We ran r2SCAN+rVV10 on an unsupported (001) nanosheet comprising 6 cationic layers of orthorhombic Pca21-Hf0.5Zr0.5O2 (c as the polar axis, Hf layers alternating with Zr layers, 26 Å² surface cell with 3 H2O added to each side and 1 H⁺ removed from the positive side and placed on the negative side) (remark: not checked against measurements) and found that its mean d(M–O_3c) at the P⁻ surface is 2.11 Å, its average partial charge (Bader) of O with cation coordination number 3 at the negative polar surface is -1.33 e, its average cation–OH bond length for 1-fold coordinated OH on the negative polar surface is 2.17 Å, its average Bader charge of OH coordinated to 1 cation on the negatively polarized surface is -0.68 e, its mean bond length ⟨d⟩ between OH and its 2 cation neighbours on the face with negative bound charge is 2.17 Å and its average Bader charge of OH coordinated to 2 cations on the negatively polarized surface is -0.68 e.

When a free-standing (111) film of 5 cation layers cut from monoclinic (P21/c) HfO2 (with 2 × (O replaced by NH) on each face per 49 Å² cell) is calculated with r2SCAN+rVV10 (remark: not checked against measurements), the ⟨dM–O⟩ for surface μ_3-O is 2.15 Å, the average q_Bader of surface O bound to 3 cations is -1.34 e, the ⟨dM–O⟩ for surface μ_4-O is 2.20 Å and the average q_Bader of surface O bound to 4 cations is -1.33 e.

When a t-ZrO2 (101) slab in vacuum (P42/nmc, 2 cation layers) (indexed with a = 3.6 Å, b = 3.6 Å, c = 5.2 Å, no adsorbates) is calculated with r2SCAN+rVV10 (remark: not checked against measurements), the ⟨dM–O⟩ for surface μ_3-O is 2.23 Å, the average q_Bader of surface O bound to 3 cations is -1.35 e, the ⟨dM–O⟩ for surface μ_4-O is 2.20 Å and the average q_Bader of surface O bound to 4 cations is -1.32 e.